Computed values

HSE06 ΔSCF on r²SCAN geometries run on amorphous In-Ga-Zn oxide (In:Ga:Zn = 1:1:4), Zn atom (neighbours O at 1.92, 1.93, 1.99 and 2.11 Å; nearest metal Zn at 2.91 Å; 2.34 Å from the defect) at interstitial H (charge +1; as a hydroxyl; nearest metals Zn at 2.3 Å, Ga at 2.6 Å, Ga at 2.7 Å, In at 2.9 Å and Zn at 2.9 Å) (remark: not checked against measurements; a learned potential made the glass; without the cell's charged background, about 0.2 eV higher per unit of positive charge) finished: ΔEB(Zn 2p) with respect to the pristine-film Zn average = -0.02 eV
r²SCAN+rVV10 run on clean GaP(110) surface, reaction GeH4(g) → GeH3* + H* (dissociative adsorption; GeH3 goes to the Ga atom and H to the P atom) at two bonded surface atoms (bare Ga and bare P), simulation box cross-sectional area: 1.25 nm2 finished: saddle-point distance R(Ge···Ga) of the bond formed in the reaction = 2.63 Å, saddle-point distance R(H···P) of the bond formed in the reaction = 1.76 Å, saddle-point distance R(Ge···H) of the bond broken in the reaction = 1.96 Å, TS imaginary frequency (lower bound) = 767 1/cm
hybrid DFT (HSE06) run on InP (indium phosphide), Si–O complex (SiIn–OP), charge state +1, total spin 1/2, point group approx. Cs (remark: this charge is never the stable one) finished: N↑ − N↓ summed over all In atoms = 0.57 electrons, N↑ − N↓ summed over all O atoms = 0.09 electrons, N↑ − N↓ summed over all P atoms = 0.33 electrons, N↑ − N↓ summed over all Si atoms = 0.01 electrons
optB86b-vdW on r²SCAN geometries run on cubic TiC (titanium carbide) [Fm-3m], La diffusing by the vacancy mechanism, Ti sublattice, paired with V_Ti, rich limits at the elemental references or the onset of spontaneous vacancy formation, other compounds not considered (remark: the same calculation in r2SCAN missed its lab check; a lower path may be missing; diffusion in real samples may be far faster) finished: activation energy of diffusion with equilibrium vacancies, Ti-rich = 6.91 eV, activation energy of diffusion with equilibrium vacancies, C-rich = 6.04 eV
hybrid DFT (HSE06) run on tetragonal barium titanate, substitutional Mn on the Ti site (MnTi) (remark: the perfect host is probably unstable at 0 K; this method missed its lab check on levels) finished: ZPL energy for electron capture by the 0 charge state = 1.85 eV, relaxation energy for electron capture in charge state 0 = 1.77 eV, mean phonon energy ħω for electron capture at q = 0 = 69 meV, HR factor S, lower limit (e⁻ capture, charge state 0) = 25.6, classical ΔEb for nonradiative electron capture at charge 0 = 0.00 eV
HSE06-D3(BJ)//r²SCAN+rVV10 with a ωB97M-V cluster correction run on β-Si3N4(0001) with 6.0 NH2 and 6.0 NH per nm², etch step (*N)2(*NH)SiF + HF(g) → (*N)2SiF2···*NH2 (HF adding across the Si-N back bond (to *NH); biaxially strained by +4%), 1.62 nm² cell (remark: r2SCAN+rVV10 missed its lab check on barriers; a higher saddle may lie on the way) finished: activation energy from the adsorbed state = 1.37 eV
LAK on r²SCAN geometries run on amorphous indium zinc oxide with an atomic In:Zn ratio of 1:2, O atom (bonded to 2 In and 2 Zn; 3.85 Å from the defect) at interstitial H (charge -1; as H on metal; nearest metals Zn at 1.7 Å, Zn at 1.8 Å, In at 2.9 Å, Zn at 3.0 Å and Zn at 3.2 Å) (remark: such values missed their lab check; a learned potential made the glass; usually not the lowest form at this charge) finished: oxygen-17 quadrupolar coupling C_Q = 1.37 MHz
r²SCAN+rVV10//rev-vdW-DF2 run on dissociation of Ru(cyclo[CH2CHCHCHCHCH])* into Ru* and cyclo[CH2CHCHCHCHCH]* on the Al/Ru-terminated RuAl(110) surface (remark: this method puts whole depositions too far uphill; an adsorbate's ring lies on the surface, and has nearly left its metal; the slab's lower magnetic state isn't used) finished: reaction energy at infinite separation of the adsorbed species = 0.41 eV
rev-vdW-DF2 run on the reaction Al(hfac)Cl2* → AlCl2* + hfac* on Al/Cu-terminated θ-CuAl2(101), hfac: hexafluoroacetylacetonate (remark: this method puts whole depositions too far uphill; the surface itself rearranges) finished: reaction energy at infinite separation of the adsorbed species = 0.40 eV
DFT (r2SCAN) run on cubic Ni3Al (trinickel aluminide) [Pm-3m], S_i diffusion (remark: not checked against measurements; run without spin, though r2SCAN would give the crystal moments) finished: migration barrier for 3D diffusion without ZPE correction = 1.76 eV, migration energy for three-dimensional diffusion including zero-point energy = 1.73 eV
r²SCAN+rVV10 on rescaled r²SCAN geometries run on cubic ZrC (zirconium carbide) [Fm-3m], F at a vacancy trap on the Zr sublattice, F in V_Zr (5 Zr, 2 C nearby), displaced host C, solution energy with vacancy formation, μ_F from F2(g), μ_Zr = elemental Zr (remark: not checked against measurements) finished: energy of solution ΔE_sol (ZPE not included) = 2.76 eV, solution energy including r2SCAN zero-point energy = 2.78 eV
HSE06 ΔSCF on r²SCAN+rVV10 geometries run on α-cristobalite SiO2(101) with 4.9 single silanols per nm², O atom (in C4H10AlO3; bonded to O and C) of the adsorbed product of the step O-AlEt2* + O3 → O-AlEt(OOOEt)* (earlier: AlEt3 monomer binds at O-H and loses Et as C2H6), coverage 0.61 per nm² (remark: its lab check passed, but had no case like this; the product may have lower forms) finished: O 1s BE (vs. E_vac of the adsorbate-free surface, one-point calibration to experiment) = 538.84 eV, O 1s CLS relative to the substrate component = 0.89 eV
HISS run on monoclinic hafnium oxide [P2_1/c], vacancy–N complex (VO–NO), O sites with 3 Hf ligands, mean bond length 2.08 Å, and 3 Hf ligands, mean bond length 2.08 Å, net spin moment 0 μB when the charge is +3 and 1 μB when it is +2, metastable geometry at charge +3 (remark: a lower electronic state was found; one charge is never the lowest (negative U); such values missed their lab check) finished: vertical emission energy for radiative electron capture at charge state +3 = 0.87 eV
DFT (r2SCAN) run on orthorhombic RhSi (rhodium silicide) [Pnma], Na diffusing by the vacancy mechanism, substitutional on the Si site, paired with a Si vacancy, b < a < c setting (remark: this method missed its lab check) finished: diffusion activation energy at constant vacancy concentration = 0.64 eV
r²SCAN+rVV10 run on WO3 glass, one H2 molecule, lowest-energy interstitial site of one cell, centre 2.9 Å from the nearest pristine host atom, shortest contact with the host H···O 2.67 Å (remark: not checked against measurements; a learned potential made the glass; its cells are open ones, with large voids; a structure isn't fully relaxed) finished: binding energy of the dissolved species in the host (free gas as zero, negative if bound) = -0.13 eV, zero-point vibrational energy (ZPVE) correction to the solution energy = 0.07 eV
transition-state theory on rev-vdW-DF2//r²SCAN+rVV10 run on F/Si(100)-(2×1) with F-Si-Si-F dimers, etch step (*Si)2SiF2 + Cl2(g) → (*Si)SiClF2 + *SiCl (Cl2 breaking the Si-Si back bond; once the site has reacted with 1 F2), simulation box with 1.18 nm² in-plane area (remark: r2SCAN+rVV10 missed its lab check on barriers; a lower path may exist; for an etchant aimed at that atom, though a free one may go elsewhere) finished: log10(r/s⁻¹) for barrier crossing per vacant site from the gas at 1 Torr and 25 °C = -2.5, log10(r/s⁻¹) for barrier crossing per vacant site from the gas at 1 Torr and 250 °C = -0.4, log10(r/s⁻¹) for barrier crossing per vacant site from the gas at 1 Torr and 600 °C = 0.9, log10 of the rate constant in s⁻¹ for reaction from the adsorbed state at 25 °C = 4.2, log10 of the rate constant in s⁻¹ for reaction from the adsorbed state at 250 °C = 7.4